Compound, Symmetry, Functional, Computed VBM–CBM gap [eV]
triclinic C15H17ClN2, P-1, HSE, 4.42
BiCuIn4Se8, R3m, HSE, 0.14